Computed values

| Crystal | Symmetry | Case | Method | Remark | Result |
|---|---|---|---|---|---|
| BeZn4Se5 | R3m | - | DFT (r2SCAN) | - | directionally averaged hole effective mass (harmonic mean) 0.329 m₀ |
| BaAlIn3 | I4mm | fixed BaMgIn3 cell | WC | - | D(E) averaged from about 0.2 eV below to about 0.2 eV above EF 0.342 states/eV per atom |
| TiRu3 | Pm-3m | - | DFT (r2SCAN) | - | wavenumber of the lowest-lying optical phonon at the Brillouin zone centre (negative if imaginary) 132.2 cm^-1 |
| Ac2NSeI | C2/m | - | DFT (r2SCAN) | - | average volume per atom 32.0 Å^3/atom |
| Cs2MgSiTe4 | I-42m | - | rMS-RPBEl | - | average electron effective mass 0.67 m₀ |
| RbCaSbBr6 | P312 | - | DFT-PBEsol | - | average electron effective mass 1.04 m₀ |
| LaTeF | P4/nmm | - | DFT-PBEsol | - | average electron effective mass 0.40 m₀ |
| Fr5HCl4 | I4/m | - | DFT-PBEsol | - | wavenumber of the lowest-lying optical phonon at the Brillouin zone centre (negative if imaginary) 17.56 cm^-1; average high-frequency dielectric constant 2.768; mean long-wavelength refractive index 1.664; double refraction (ne − no) 0.001 |
| HfZrSnS6 | Cm | - | r2SCAN+D3(BJ) | - | smallest first-neighbour distance of zirconium 2.525 angstrom; maximum distance from Zr to its first-shell neighbors 2.650 angstrom |
| SrMg2Bi2 | I4/mmm | - | SCAN | - | average volume per atom 30.6 Å^3/atom |
| ordered MgBr0.5I1.5 | Pm | - | rVV10 | without LO-TO splitting | highest-frequency Γ mode without LO–TO splitting 258 cm^-1 |
| TiCoPtAl | I-4m2 | - | hybrid DFT (HSE06) | - | calculated energy band gap 0.00 eV |